Ta5Ru6Rh (Immm), (100) facet by GGA-PBEsol → surface energy 2.83 J m⁻²
Cu2B2SeS3 (C2), (11-1) facet by r²SCAN → surface energy 0.32 J m⁻²
Cu2Sb-type MnAlGe (P4/nmm) by r²SCAN → elongation of the crystal's equilibrium form 1.092, flatness of the minimum-surface-energy crystal shape 1, area fraction of the dominant facet family in the Wulff shape 50 %, surface energy weighted by Wulff facet area fractions 1.26 J m⁻², 5 nm particle formation energy -0.047 eV per atom, equilibrium morphology sphericity 0.94
OsSbTe (P21/c) by r2SCAN+rVV10 → formation enthalpy -0.14 eV per atom
SrZrSe3 (Pnma) by HSE → theoretical E_gap 0.75 eV
Ca2Ta2O7 (Fd-3m) by HSE → theoretical minimum direct band gap 3.79 eV
MgCd2Se3 (Cmc21) by r²SCAN → D_calc 4.81 g/cc, energy above the convex hull of competing phases 1 meV/atom, E_coh per atom 2.91 eV per atom
YHf15Ti16Al16 (P-3m1) by r²SCAN → V/N 18.3 Å³/atom